Simulation summary

Calculations on Sr24SnNb15O64 [R3m] with r2SCAN meta-GGA yield a crystallographic density D_x of 4.71 g/cm³, an energy above the convex hull of competing phases of 86 meV/atom, a crystal binding energy relative to isolated atoms of 6.19 eV per atom and a N(E_F) of 0.18 per eV per atom.
Calculations on Cu5Au4Al [P-1] with r2SCAN meta-GGA yield a crystallographic density D_x of 13.22 g/cm³, an energy above the convex hull of competing phases of 10 meV/atom, a crystal binding energy relative to isolated atoms of 3.80 eV per atom and a N(E_F) of 0.29 per eV per atom.
With r2SCAN meta-GGA, we obtain for Zr₄CuO₂ [Cmcm] a crystallographic density D_x of 7.21 g/cm³, an energy above the convex hull of competing phases of 51 meV/atom, a crystal binding energy relative to isolated atoms of 6.30 eV per atom and a N(E_F) of 0.45 per eV per atom.
Calculations on SrBiO3 [P21/c] with r²SCAN+rVV10 yield a crystallographic density D_x of 7.47 g/cm³, an energy above the convex hull of competing phases of -11 meV/atom and a crystal binding energy relative to isolated atoms of 4.67 eV per atom.
With r²SCAN+rVV10, we obtain for RbInTe₂ [I4/mcm] a crystallographic density D_x of 5.27 g/cm³, an energy above the convex hull of competing phases of -83 meV/atom and a crystal binding energy relative to isolated atoms of 3.02 eV per atom.
With r2SCAN meta-GGA, we obtain for NaCa4B3N6 [Im-3m] a crystallographic density D_x of 2.65 g/cm³, an energy above the convex hull of competing phases of -17 meV/atom and a crystal binding energy relative to isolated atoms of 5.33 eV per atom.
Calculations on Ce₂Ni₂Rh₄B [I4/mmm] with r2SCAN meta-GGA yield a crystallographic density D_x of 10.28 g/cm³, an energy above the convex hull of competing phases of -32 meV/atom, a crystal binding energy relative to isolated atoms of 5.73 eV per atom and a N(E_F) of 0.38 per eV per atom.
Calculations on GaCr4S8 [F-43m] with r2SCAN meta-GGA yield a crystallographic density D_x of 3.68 g/cm³, an energy above the convex hull of competing phases of 13 meV/atom, a crystal binding energy relative to isolated atoms of 4.06 eV per atom and a N(E_F) of 0.72 per eV per atom.
With r2SCAN meta-GGA, we obtain for Mg₅Zn₆ [Cmmm] a crystallographic density D_x of 4.45 g/cm³, an energy above the convex hull of competing phases of 39 meV/atom, a crystal binding energy relative to isolated atoms of 1.68 eV per atom and a N(E_F) of 0.25 per eV per atom.
Calculations on Ca₆Zn₂O [P2₁/c] with r2SCAN meta-GGA yield a crystallographic density D_x of 2.61 g/cm³, an energy above the convex hull of competing phases of 64 meV/atom, a crystal binding energy relative to isolated atoms of 2.80 eV per atom and a N(E_F) of 0.67 per eV per atom.
With r2SCAN meta-GGA, we obtain for PdBe2 [Fd-3m] a crystallographic density D_x of 6.89 g/cm³, an energy above the convex hull of competing phases of 47 meV/atom, a crystal binding energy relative to isolated atoms of 4.30 eV per atom and a N(E_F) of 0.44 per eV per atom.
With r²SCAN+rVV10, we obtain for AuSn₁₅Te₁₆ [R3m] a crystallographic density D_x of 6.59 g/cm³, an energy above the convex hull of competing phases of 17 meV/atom, a crystal binding energy relative to isolated atoms of 3.25 eV per atom and a N(E_F) of 0.24 per eV per atom.